First-principles data

crystal & space group & method & computed bandgap energy [eV] \\
\hline
CaMgAsF & P4/nmm & HSE06 & 1.95 \\